reaction cyclo[C(CH2CH3)CH2CH2CHCH]* → EtCpH* + H* on Si-terminated IrSi(011) (axes b < a < c), EtCpH: 1-ethylcyclopentadiene / r2SCAN+rVV10//rev-vdW-DF2 (remark: the same calculation in rev-vdW-DF2 missed its lab check) / forward activation barrier from the adsorbed reactant: 1.08 eV
AsGa, As$_{Ga}$ defect, lowest formation energy configuration for each q / DD-r2SCAN / isotropic elastic dipole in charge state +1 with the Fermi level at the VBM (positive for lattice expansion): 4.0 eV
a (101) superlattice of rutile TiO2 and ZrO2, 2 and 1 cation planes in turn, stress-free, space group P21/c, the ideal rutile cell's axes / LDA (remark: the same calculation in r2SCAN+rVV10 missed its lab check; the rutile cell can't hold a distortion that may lower it; undoped rutile TiO2 comes out much too soft) / soft-mode frequency along the a axis: 160 cm-1 / soft-mode frequency along the b axis: 63 cm-1 / c-axis soft-mode frequency: 67 cm-1 / a-axis soft-mode contribution normalized to the a-axis ionic dielectric constant: 0.78 / soft-mode share of the b-axis lattice permittivity: 0.20 / fraction of the c-axis ionic permittivity due to the soft mode: 0.44
GaN, Ir$_{i}$ defect, total spin moment of 1 μB in the 0 charge state and 0 μB in the -1 charge state / HISS (remark: such values missed their lab check) / Franck–Condon relaxation energy in charge state 0 after a vertical transition from charge state -1: 0.64 eV / Huang–Rhys factor on the q = 0 potential energy surface, starting from the q = -1 structure: 17 / effective phonon energy at charge 0, 0/-1 configuration coordinate: 33 meV / Franck–Condon relaxation energy in charge state -1 after a vertical transition from charge state 0: 0.66 eV / Huang–Rhys factor on the q = -1 potential energy surface, starting from the q = 0 structure: 18 / effective phonon energy at charge -1, 0/-1 configuration coordinate: 32 meV
reaction Co(iPr-dad)* → Co* + iPr-dad* on Si-terminated CoSi2(111), iPr-dad: 1,4-diisopropyl-1,4-diazabutadiene / harmonic transition-state theory on optB88-vdW//rev-vdW-DF2 (remark: the same calculation in rev-vdW-DF2 missed its lab check on barriers; the saddle has no imaginary mode on a rigid slab; the surface itself rearranges; a much lower path may exist; DFT didn't follow the whole path) / log10(k$_f$/s⁻¹) at 200 °C: -0.9 / log10(k$_f$/s⁻¹) at 300 °C: 1.5 / log10(k$_f$/s⁻¹) at 400 °C: 3.2 / log₁₀(k_−1/s⁻¹), reverse step, per site with θ = 1 for each reacting adsorbate, T = 300 °C: 3.2
the reaction cyclo[C(C(CH)(CH3))CHCHC(CH3)CHCH]* → cyclo[C(C(CH)(CH3))CHCHC(CH2)CHCH]* + H* on Ru(10-11) / r2SCAN+rVV10//rev-vdW-DF2 (remark: not checked against measurements) / reaction energy E$_{rxn}$, non-interacting separate adsorbates: -0.69 eV
ligand redistribution PtCl2(CO)2(g) + BH3(g) → PtHCl(CO)2(g) + BH2Cl(g) / ωB97X-D3(BJ) / r(Pt–H) for the bond formed in the first product: 1.58 Å / first-product Mayer bond order for the newly created Pt–H bond: 0.85 / first product's Hirshfeld charge on platinum: 0.22 e
clean TiN(100), reaction C2H3O2* → CH3* + CO2 at a full inhibitor layer of acetic acid (bound by AcOH → C2H3O2* + ½ H2; 5.6 per nm²), 1.78 nm² supercell / transition-state theory on optB88-vdW//r2SCAN+rVV10 (remark: r2SCAN+rVV10 missed its lab check on layers' densities and losses; a higher saddle may lie on the way; with estimated vibrations) / activation energy of the forward reaction from the local Arrhenius slope at 250 °C: 2.48 eV / base-10 logarithm of the forward rate constant in s⁻¹ at 250 °C: -10.6 / log10(k$_{rev}$/s⁻¹) at 250 °C: 9.4
gas-phase reaction InCl2(NEtMe) → InCl2 + NEtMe / a collision-limit estimate on r2SCAN-D4//PBE0-D3(BJ) (remark: not checked against measurements) / log10 k$_∞$ (s⁻¹), upper bound, 200 °C: -2.9 / log10 k$_∞$ (s⁻¹), upper bound, 300 °C: 1.1 / log10 k$_∞$ (s⁻¹), upper bound, 400 °C: 3.8
hydroxylated α-Al$_2$O$_3$(0001) slab carrying 15.3 bridging OH groups per square nanometer of surface, C atom (bonded to 3 H and C; one of 2 alike) of intact adsorbed AlMe2(OiPr), adsorbed at a surface density of 0.73 × 10¹⁴ per cm² / r2SCAN ΔSCF on r2SCAN+rVV10 geometries (remark: not checked against measurements) / C 1s core-level shift (CLS) referenced to the C atom with 3 H and one C as neighbors in an isolated AlMe2(OiPr) molecule: -1.36 eV / initial-state part of the C 1s shift (relative to C bonded to 3 H and C in gaseous AlMe2(OiPr)): -0.60 eV / final-state (screening) part of the C 1s shift (relative to C bonded to 3 H and C in gaseous AlMe2(OiPr)): -0.76 eV
one Ir adatom on free-standing 1L 1H-MoS$_2$ with one substitutional Nb (Nb_Mo) / HSE06+rVV10 on r2SCAN+rVV10 geometries (remark: not checked against measurements; assumes that the spin changes freely) / through-plane migration barrier across the sheet from the landing site: 2.82 eV
an isolated pair of neutral S and Ca atoms, lowest electronic state found, head-on collision, by centre-of-mass energy / scalar-relativistic Hartree-Fock (remark: not checked against measurements) / distance of closest approach at 1000 eV: 0.4503 Å / distance of closest approach at 3000 eV: 0.2913 Å